{"compound": "methylated a-SiO2 representing SiOCH, with surface densities of 2.8 nm⁻² for Si-CH3 and 1.4 nm⁻² for OH", "system": "reaction O-H* + CoCp2 → O-Co(C5H5)* + CpH (CoCp2 = bis(cyclopentadienyl)cobalt) at a full inhibitor layer of acetic acid (bound by AcOH + OH* → C2H3O2* + H2O; 0.7 per nm²), 1.45 nm² periodic slab, gas held at 10 Pa", "method": "transition-state theory on HSE06-D3(BJ)//r²SCAN+rVV10", "remark": "not checked against measurements; its electronic state is in doubt; one patch of a glass that a learned potential made; the slab may have a lower form; with estimated vibrations", "−kB d ln k_des/d(1/T) of the gaseous product at 250 °C [eV]": 0.81, "common logarithm of k_des in s⁻¹ for the volatile product at 250 °C": 11.4}